[GGA-PBE] double perovskite La2CoTiO6: calculated energy band gap = 0.43 eV